Calculated properties

the study of a defect (r²SCAN+rVV10, against HSE06's band edges) run on Ga4SnSb2Se [I-42m], carbon atom occupying an antimony lattice site (C_Sb) finished: defect formation energy at mid-gap under the most favorable growth conditions = 1.67 eV
r2SCAN meta-GGA run on zircon lutetium vanadate finished: energy of the self-trapped electron level below the conduction band edge = 1.09 eV, E_ST (electron) = 0.24 eV, V-centered electron polaron level depth = 1.09 eV